Calculated properties

WSi2 (I4/mmm), Cl hopping between interstitial positions, highest saddle on the diffusion path lying in the (001) plane, nearest neighbours of Cl: 2 Si, 3 W, host Si displaced from lattice positions / r2SCAN / lower vibrational energy ħω of Cl perpendicular to the migration path (host atoms fixed): 42 meV / higher Cl vibrational frequency ħω normal to the jump path in a rigid host lattice: 69 meV
Ta2C (P-3m1), interstitial Cl, another low site, Cl takes a site of C and pushes that atom out, Cl next to 6 Ta, host C displaced off the lattice sites, 0.01 Å from the nearest ideal C site / r2SCAN / smallest ħω of the three localized Cl modes in a rigid host lattice: 46 meV / Cl LVM energy (middle of 3 modes, fixed host): 48 meV / highest of the three localised-mode energies of chlorine (frozen host): 49 meV